First-principles data

a (112)-oriented TiGeO4 surface (space group No. 119) was studied in DFT (r2SCAN), where its surface energy equals 1.08 J/m².
Within DFT (r2SCAN), a (21-31)-oriented Pb6TeO12 surface (space group No. 146) is found to have a surface energy of 0.56 J/m².
Within DFT (r2SCAN), a (113)-oriented LuZrCdTl5 surface (space group No. 123) is found to have a surface energy of 0.66 J/m².
Within DFT (r2SCAN), a (131)-oriented Cu2Au surface (space group No. 65) is found to have a surface energy of 1.24 J/m².
Within DFT (r2SCAN), the (114) surface plane of strontium digermanide (SrGe2) (space group No. 141) is found to have a surface energy of 0.61 J/m².
Within r²SCAN+rVV10, the (110) surface of Cs2AlBi2 (space group Pnma) is found to have a surface energy of 0.32 J/m².
Within DFT (r2SCAN), a (20-1)-oriented Ba2SrIr2O9 surface (space group No. 8) (remark: may be polar) is found to have a surface energy of 0.69 J/m².
a (10-14)-oriented NaIrSe2 surface (space group No. 166) was studied in r²SCAN+rVV10, where its surface energy equals 0.77 J/m².
The (001) surface of (NO)(PF6) (space group P-1) was studied in r²SCAN+rVV10, where its surface energy equals 0.27 J/m².
Within r²SCAN+rVV10, the (0001) surface of Ca2GeSe3 (space group P-3m1) is found to have a surface energy of 0.37 J/m².
Within DFT (r2SCAN), a (001)-oriented CaCd2(O2)3 surface (space group No. 61) is found to have a surface energy of 0.69 J/m².
The (0001) surface of Na2SrS2 (space group P-3m1) was studied in DFT (r2SCAN), where its surface energy equals 0.28 J/m².
Within DFT (r2SCAN), the (10-11) surface of MgHfTaN3 (space group P-6m2) is found to have a surface energy of 2.05 J/m².
Within DFT (r2SCAN), a (104)-oriented BeSb2 surface (space group No. 92) is found to have a surface energy of 0.63 J/m².
Within DFT (r2SCAN), a (131)-oriented Y3InTe6 surface (space group No. 36) is found to have a surface energy of 0.41 J/m².
a (100)-oriented InGa2AlBi2Sb2 surface (space group No. 25) was studied in DFT (r2SCAN), where its surface energy equals 0.47 J/m².
Within DFT (r2SCAN), the (001) surface of Mg4CdS5 (space group I4/m) is found to have a surface energy of 0.46 J/m².
a (0001)-oriented Co3Ir surface (space group No. 194) was studied in DFT (r2SCAN), where its surface energy equals 2.17 J/m².
Within r²SCAN+rVV10, a (10-3)-oriented CuTeSeBr surface (space group No. 14) is found to have a surface energy of 0.30 J/m².
Within r²SCAN+rVV10, the (100) surface of POBr (space group P212121) is found to have a surface energy of 0.12 J/m².
a (02-21)-oriented Mg2Sc3AlS8 surface (space group No. 166) was studied in DFT (r2SCAN), where its surface energy equals 0.73 J/m².
Within DFT (r2SCAN), a (210)-oriented ZnBe3Te4 surface (space group No. 31) is found to have a surface energy of 0.35 J/m².
Within r²SCAN+U, a (131)-oriented Na4CrSbO6 surface (space group No. 5) is found to have a surface energy of 0.88 J/m².
Within DFT (r2SCAN), the (10-14) surface of TlBa2NbO6 (space group R-3) is found to have a surface energy of 1.02 J/m².